Simulation summary

| Crystal | Symmetry | Functional | Remark | Result |
|---|---|---|---|---|
| Ag₂TlICl₆ | P1 | r2SCAN+rVV10 | - | Vzz(Tl) -21.9 ×10²¹ V/m²; Tl-site field-gradient asymmetry parameter 0.99; Vzz(I) 171 ×10²¹ V/m²; I-site field-gradient asymmetry parameter 0.13; I NQCC (absolute value) 2851 MHz; highest zero-field quadrupole resonance frequency of the I nuclei 852 MHz |
| Ir₂MgO₆ | P4₂/mnm | HSE06 | - | calculated energy band gap 1.00 eV |
| Zn₄YCa₃ | P4/mmm | r2SCAN | - | calcium 3d density of states at the Fermi energy per eV per calcium atom 0.59; yttrium 4d density of states at the Fermi energy per eV per yttrium atom 1.05; zinc 3d density of states at the Fermi energy per eV per zinc atom 0.007 |
| NpPd₂Cs₂Se₄ | C2/m | r2SCAN+rVV10 | - | Fermi-level DOS including spin-orbit effects 0.41 per eV per atom |
| Sc2Mg3Al2 | Cmmm | r2SCAN | - | CIELAB lightness L* 86; CIE a* 0.00; CIELAB b* 2; C*ab 2 |
| Sc2SiSb | Cmcm | r2SCAN | - | average volume per atom 21.7 Å^3/atom |
| Zn₄RuY₅ | P4/mmm | r2SCAN | metallic, and in good metals electrons carry most of the heat | K/μ 1.93; speed of sound (longitudinal) 4.49 km/s; shear sound velocity 2.49 km/s; average elastic wave velocity vm 2.77 km/s; ΘD 294 K; lower limit of lattice thermal conductivity 0.67 W/m·K |
| SnFeCu₆S₈ | F-43m | r2SCAN | - | Cu local moment -0.17 μB; Fe local moment 3.33 μB |